Simulation summary

Calculations on orthorhombic Co$_2$TaAl$_3$ [Cmmm, orthorhombic] with WC (remark: doubtful: it includes the strain energy of another functional's geometry) yield a formation energy of -0.27 eV per atom.

Calculations on tetragonal ScPtCo$_2$ [P4/mmm, tetragonal] (pressure: 10 GPa) with r2SCAN yield a magnetic moment of 0.69 μB per atom.

With r2SCAN, we obtain for antifluorite Mg$_2$Si (under biaxial strain of +2% in the (110) plane) an energy relative to the unstrained cell of 7.165 meV/atom and a mean in-plane stress, positive in tension of 2.621 GPa.

Calculations on wurtzite InSb (under biaxial strain of -3% in the (0001) plane) with r2SCAN yield an energy relative to the unstrained cell of 20.31 meV/atom and a mean in-plane stress, positive in tension of -3.223 GPa.

Calculations on orthorhombic Ti$_2$AgAl$_3$ [Cmmm, orthorhombic] (under biaxial strain of +1.5% in the (010) plane) with HSE12 yield a volume of 16.3 Å³ per atom.

With PBEsol, we obtain for rhombohedral V$_2$PtC [R3m, rhombohedral] an elastic Debye temperature of 498.3 K.

With PET-OMat-S (machine-learned potential), we obtain for rhombohedral KTlI$_2$ [R3m, rhombohedral] (uniaxial strain ∥ [11$\bar{2}$0]: +4.5%, transverse dimensions constant) a lowest optical phonon at the zone centre (negative if imaginary) of 26.91 cm⁻¹.

With r2SCAN+SOC, we obtain for MgRhCuZn [Pmmm] a volume of 13.7 Å³ per atom.

With HSE06, we obtain for rhombohedral Ta$_2$PtCu$_3$ [R$\bar{3}$m, rhombohedral] a formation energy of -0.02 eV per atom.

With HSE06, we obtain for NaAgCdGeSe4 [I-4] (+1% uniaxial strain along [100]) a lowest optical phonon at the zone centre (negative if imaginary) of 33.63 cm⁻¹.

With WC, we obtain for HfAu [P4/nmm] (on the lattice of TaAu) a density of states within about 0.2 eV of the Fermi level of 0.606 states/eV per atom.

With PET-OMat-S (machine-learned potential), we obtain for tetragonal ordered GaAs$_{0.5}$Sb$_{0.5}$ [P4/nmm, tetragonal] a formation energy of 0.03 eV per atom.